DFT results

| Formula | Case | Method | Remark | Mean Br-H ICOHP (added Br bonded to 1 H) [eV] | Mean Br-H bond order ICOBI (added Br bonded to 1 H) |
|---|---|---|---|---|---|
| initially bare α-MoO3(010) slab carrying 1.5 adsorbed HBr per nm² | 1.29 nm² cell | r2SCAN+rVV10 | from a provisional projection; the slab may be too thin | -6.90 | 0.92 |